Calculated properties

| crystal | symmetry | system | theory | remark | result |
|---|---|---|---|---|---|
| bare Cu(111) slab | - | MoCl5 adsorbed on a full inhibitor layer of acetylacetone (enol) (bound by Hacac → C5H7O2* + ½ H2; 2.7 per nm²), 1.48 nm² periodic slab, gas held at 10 Pa | transition-state theory on r2SCAN+rVV10 | not checked against measurements; the inhibitors move aside, over an unknown barrier; with estimated vibrations | log10 of the equilibrium fractional coverage by the intact molecule at 400 °C, ignoring reactions 0.0 |
| amorphous indium gallium zinc oxide with an atomic ratio of In:Ga:Zn = 3:2:1 | - | In atom (bonded to 5 O; 2.87 Å from the defect) at interstitial H (charge +1; as a hydroxyl; nearest metals Ga at 2.4 Å, In at 2.6 Å, In at 2.9 Å, In at 2.9 Å and In at 3.1 Å) | r2SCAN | such values missed their lab check, which had only other elements; a learned potential made the glass; includes a lasting rearrangement of the glass | nuclear quadrupole interaction constant C_Q(¹¹⁵In) -286 MHz; asymmetry parameter η of the electric field gradient tensor 0.19 |
| clean MgO(100) slab | - | surface Mg atom (bonded to 5 O, and to W of the adsorbate; level with the adsorbate-free surface's top heavy atom) beside intact adsorbed W(CO)6, coverage = 0.71/nm2 | HSE06 ΔSCF on r2SCAN+rVV10 geometries | its lab check passed, but had no case like this; its calibration, in a metal, may not carry over | Mg 2p3/2 binding energy (referenced to the vacuum level of the adsorbate-free surface, calibrated to one measured line) 53.80 eV |
| h-BN | P63/mmc | interstitial Na, with the pure elements as reservoirs | r2SCAN+rVV10 with HSE06 band edges | a lower state may be missing; not checked against measurements | defect formation energy at mid-gap 0.77 eV; most stable charge state with the Fermi level at midgap 1 e |
| isolated neutral Al–Ti diatomic system | - | lowest state found, E(AB) − E(A) − E(B) | scalar-relativistic MP2 | not checked against measurements | E_int at R = 1.2 Å 28.71 eV; E_int at R = 1.3 Å 18.59 eV; E_int at R = 1.4 Å 12.26 eV; E_int at R = 1.5 Å 8.210 eV; E_int at R = 1.6 Å 5.295 eV; E_int at R = 1.8 Å 1.763 eV |
| tetragonal (P4mm) PbTiO3(001) sandwiched between RuO2-terminated SrRuO3(001) electrodes under short-circuit conditions | - | 17-cation-layer film, PbO termination, biaxial epitaxial strain of -3%, SrRuO3 (cubic perovskite) strained to the film lattice, abrupt monodomain model | r2SCAN+rVV10 | not checked against measurements; sensitive to spin; carriers spilled into the film in r2SCAN+rVV10, so barriers and fields reflect a pinned band edge, not the interface | out-of-plane electric field in the film (negative when opposite to the polarization) -5.7 MV/cm |
| bare Ru(0001) | - | isopropoxodimethylaluminium adsorbed on a full inhibitor layer of aniline (bound by aniline → C6H6N* + ½ H2; 1.9 per nm²), 1.57 nm² cell | transition-state theory on optB88-vdW//r2SCAN+rVV10 | not checked against measurements; with estimated vibrations | Arrhenius desorption activation energy of the intact molecule at 250 °C 1.84 eV; log10 k_des (k_des in s⁻¹) for desorption of the intact molecule at 150 °C -2.4; log10 k_des (k_des in s⁻¹) for desorption of the intact molecule at 250 °C 1.9; log10 k_des (k_des in s⁻¹) for desorption of the intact molecule at 350 °C 4.7 |
| solution-phase oxidation by HO2⁻ of the Si–Si linkage in SiH(SiH3)(OH)–SiH3 (a cluster mimicking silicon, with water as solvent) | - | microsolvated by 3 additional H2O, c(etchant) = 1 mol/L, oxidation in multiple steps | r2SCAN-D4/SMD//B3LYP-D4 | this method missed its lab check | reactant-complex free energy at 25 °C, referenced to the free reactants -19.5 kJ mol⁻¹; Gibbs free energy of the first transition state (Si-O bond formation) relative to the separated reactants at 25 °C 13.5 kJ mol⁻¹; ΔG of the adduct intermediate with respect to the separate reactants at 25 °C -2.8 kJ mol⁻¹; Gibbs free energy of TS2 (Si–O formation, Si–Si and O–O cleavage, H transfer) relative to the separated reactants at 25 °C -13.5 kJ mol⁻¹; relative Gibbs energy of the post-reaction complex (25 °C, separated reactants as zero) -533.3 kJ mol⁻¹ |
| amorphous In-Zn oxide (In:Zn = 1:3) | - | In atom (bonded to 6 O at 2.14 to 2.40 Å), defect-free, quenched sample 2 | r2SCAN with semicore states | such values missed their lab check, which had only other elements; a learned potential made the glass | nuclear quadrupole interaction constant C_Q(¹¹⁵In) 158 MHz |
| 180° domain wall of (010) orientation in Hf0.750Ce0.250O2 in its polar orthorhombic Pca2_1 structure | - | tetragonal pattern in antiphase across the wall, in-register polar layers, local Pbca (space group 61) arrangement, 168-site random-alloy model, one configuration only | r2SCAN+rVV10 | - | ⟨d(Hf)⟩ in the domain interior 2.156 Å; ⟨d(Ce)⟩ in the domain interior 2.303 Å; d_mean(Hf) at the domain wall 2.152 Å; d_mean(Ce) at the domain wall 2.286 Å |
| reaction Ni(CO)3(PH3)(g) → Ni(CO)2(PH3)(g) + CO(g) | - | - | r2SCAN-D4//ωB97X-D3(BJ) | not checked against measurements | bond dissociation energy at 0 K 1.51 eV |
| AlN(0001) with 75% of the surface Al atoms bearing NH2 and 25% bearing NH3 | - | pyridine adsorbed, slab cell with a surface area of 1.00 nm² | transition-state theory on optB88-vdW//r2SCAN+rVV10 | not checked against measurements; the polar slab has an unscreened field | Arrhenius desorption activation energy of the intact molecule at 250 °C 0.49 eV; log10 k_des (k_des in s⁻¹) for desorption of the intact molecule at 150 °C 10.0; log10 k_des (k_des in s⁻¹) for desorption of the intact molecule at 250 °C 11.1; log10 k_des (k_des in s⁻¹) for desorption of the intact molecule at 350 °C 11.9; log10 k_des (k_des in s⁻¹) for desorption of the intact molecule at 450 °C 12.4 |
| Si(001)-(2×1):H surface with SB steps of the nonrebonded type, bare only at the reaction site | - | reaction SnH4(g) → SnH3* + H* (dissociative adsorption) at two neighbouring atoms of a step's edge (bare Si and bare Si), lateral cell area of 4.73 nm² | HSE06-D3(BJ)//r2SCAN+rVV10 | not checked against measurements | pre-reaction adsorption energy, negative when bound -0.40 eV; energy of reaction, from isolated reactants to product -2.81 eV |
| gas-phase bond fission of AsO2Br yielding AsO2 + Br | - | - | ωB97M-V//ωB97X-D3(BJ) | not checked against measurements | bond dissociation energy at 0 K 1.98 eV |
| reaction CNH2* → CNH* + H* on hexagonal MoSi2(10-11) | - | - | non-spin-polarized r2SCAN+rVV10//rev-vdW-DF2 in VASP | the same calculation in rev-vdW-DF2 missed its lab check; these minima needn't be the lowest | ETS − E_min, with min the local minimum just before the transition state 1.085 eV; reverse Ea from the product-side minimum next to the TS 0.118 eV |
| aqueous reaction H2O + Al(OH)2(OAl(OH)2(H2O))(H2O) → Al(OH)3(H2O) + Al(OH)3(H2O) | - | purely implicit solvation in pure water, undissociated molecules at 1 M | ωB97M-V/C-PCM//B3LYP-D4 | checked against only a few measurements | free energy of reaction ΔGr (T = 25 °C) 46.8 kJ mol⁻¹ |